Simulation summary

At the WC level, a neutral tin vacancy defect (Vac_Sn) in ordered Sn0.25Ge0.25Si0.5O2 (#81) (48-atom cell) shows a calculated maximum bandgap in the neighbourhood of the Fermi energy of 2.268 eV and a calculated energy separation between the highest filled and lowest empty states of 2.268 eV.